Simulation summary

Hf2GaO (R3m) by HSE06 => theoretical band gap Eg 0.00 eV
BaPtCd3 (I4mm) by r2SCAN => theoretical band gap Eg 0.00 eV